First-principles data

According to rev-vdW-DF2, N in place of one Ta atom 0.6 Å below the N-terminated ε-TaN(10-11) surface (N shifts off the site during geometry optimization) (remark: metastable, as the impurity lies over 1 eV lower away from the site) has a N–Ta nearest-neighbour distance of 2.12 Å.